Computed values

1. AlGaIn6N6As2 (Cm, No. 8): SCAN (remark: doubtful: it includes the strain energy of another functional's geometry) energy of mixing from AlIn3N3As and GaIn3N3As in the Pm structure -0.187 meV/atom